HfO2 in P42/nmc, (100) surface, 3.6 Å film
functional: vdW-DF-cx
calculated energy gap: 3.89 eV
experiment: bulk HfO2 (monoclinic, P21/c): band gap = 5.8 eV

half-Heusler TiPtGe in F-43m
functional: DFT (LDA)
calculated widest gap in the density of states around EF: 0.859 eV
calculated ε(lowest unoccupied) − ε(highest occupied): 0.859 eV

AlGaTeSe in Pm
functional: DFT (LDA)
remark: doubtful: it includes the strain energy of another functional's geometry
energy of mixing ΔE_mix (reference states: Al₂TeSe and Ga₂TeSe, both in space group R3m): -14.70 meV atom⁻¹

Ga2PAs in P3m1, (11-20) surface, 3.9 Å film
functional: MACE-MPA-0 (machine-learned potential)
surface energy γ: 0.56 J m-2

2H-gallium antimonide, (11-20)-oriented surface, 4.4 Å slab
functional: DFT-PBE
average distance from each atom to its closest neighbor: 2.635 Å
slab thickness d between the centres of the outermost atoms: 2.732 Å
shortest interatomic distance: 2.635 Å

TiSSe in P3m1, sheet, 3 layers
functional: PBE+D3(BJ)
average distance from each atom to its closest neighbor: 2.451 Å
geometric thickness (center to center of the outermost atoms): 14.55 Å
avg. interlayer spacing: 5.776 Å

YScInN₃ in I4mm
functional: DFT-PBEsol
minimum optical phonon frequency ω_min at the Γ point (imaginary modes negative): 96.60 1/cm

Ta₂TiVO₈ in Cm
functional: DFT-PBEsol
magnetization M: 0.21 Bohr magnetons per atom

ZrSeS₂ in Pm, freestanding sheet, layer count 1
functional: DFT (LDA)
remark: doubtful
E_vac − E_CBM: 5.10 eV

Ag₄BrClI₂ in I4mm, freestanding sheet, 2 ML
functional: PBE+D3(BJ)
remark: doubtful
ionization energy: 6.31 eV

Li₄BaSe₂I₂ in P4/mmm
functional: DFT-PBE
E_f: -1.37 eV/atom

cubic Y2O3 in Ia-3, neutral H interstitial, 40-atom cell
functional: WC
total spin moment ms of the cell: 1 μ_B
maximum site-projected spin moment: 0.190 μ_B

CaBi₂ in Cmcm, (001)-oriented surface, 6.8 Å slab
functional: DFT-PBEsol
density of states N(E) averaged over approximately EF ± 0.2 eV: 0.951 states/eV per atom

tetragonal WSi2 in I4/mmm, Ta substituting for W, under -3.6% of biaxial strain in the (001) plane, 1 in 9
functional: WC
density of states N(E) averaged over approximately EF ± 0.4 eV: 0.183 states/eV per atom

Sr₂ZrRuO₆ in I4/m, Va_O⁰ center (6-fold site), 30-atom simulation cell, with respect to the elemental phases
functional: MACE-MPA-0 (machine-learned potential)
E_form: 4.52 eV

Mg2SnGeO6 in R3, neutral Sn-on-Ge antisite, 40-atom cell, from the pure elements
functional: RPBE
remark: doubtful: it includes the strain energy of another functional's geometry
E_form: 0.45 eV

orthorhombic ZnGeN2 in Pna21
functional: DFT-PBE
calculated minimum direct energy gap: 1.914 eV
experiment: band gap = 3.2 eV

TaNbCN in R3m
functional: DFT-PBE
density of states N(E) averaged over approximately EF ± 0.2 eV: 0.286 states/eV per atom
average electron speed at the Fermi level: 7.921 10⁵ m/s

AlNbN₂Br₂ in Pm, freestanding sheet, layer count 1
functional: RPBE
remark: doubtful
ionization energy: 5.57 eV

Ga₄PAs₃ in Pmm2, Gaᵢ⁰ center, 32-atom simulation cell, with respect to the elemental phases
functional: DFT-PBEsol
remark: doubtful
E_form: 2.82 eV

C11b molybdenum disilicide
functional: WC+SOC
density of states N(E) averaged over approximately EF ± 0.2 eV: 0.087 states/eV per atom

CoNi₃Ag₄Cu₈ in P3m1
functional: DFT-PBEsol
cell volume per atom: 12.6 Å³ per atom

fcc nickel, Pd_Ni center, site fraction 1/27
functional: RPBE
density of states N(E) averaged over approximately EF ± 0.4 eV: 1.508 states/eV per atom
spin polarisation near the Fermi level: -70.46 %
total spin moment ms of the cell: 17.41 μ_B
maximum site-projected spin moment: 0.678 μ_B

SnHgS₂ in R3m
functional: rev-vdW-DF2
cell volume per atom: 26.2 Å³ per atom

Mg₂PtSi in P6₃/mmc, Pt_Si⁰ center, 32-atom simulation cell, with respect to the elemental phases
functional: MACE-MPA-0 (machine-learned potential)
E_form: 0.13 eV

InGa₂AlSb₄ in Ima2
functional: PET-MAD-S 1.6 (machine-learned potential)
longitudinal sound speed in the polycrystalline material: 3.903 km/s
speed of sound (shear waves, polycrystal): 2.176 km/s
Debye temperature derived from elastic moduli: 230.8 K

NiSi2 in Fm-3m
functional: DFT-r2SCAN
E_f: -0.35 eV/atom
experiment: formation enthalpy = -86.5 kJ/mol (298 K)

2H-tin disulfide in P-3m1, freestanding sheet, 2 ML
functional: HSE06@PBE
ionization energy: 7.28 eV
experiment: SnS2 (P-3m1): ionisation energy = 6.44 eV (single crystal, 300 K, slight surface contamination, possible band bending, XPS)

Mg₂CdZnS₄ in R3m, P_S center (next to 1 Mg and 3 Zn), site fraction 1/16
functional: WC
remark: doubtful: it includes the strain energy of another functional's geometry
substitution energy E_sub: 2.74 eV

ferroelectric sodium nitrite, (110)-oriented surface, 5.9 Å slab
functional: DFT-PBEsol
ionization energy: 5.71 eV

lithium magnesium nitride in Pnma, Va_Mg⁰ center, 24-atom simulation cell, with respect to the elemental phases
functional: DFT-PBEsol
E_form: 3.93 eV

AgInAsI in R3m, (11-20)-oriented surface, 6.5 Å slab
functional: DFT-PBE
ionization energy: 5.25 eV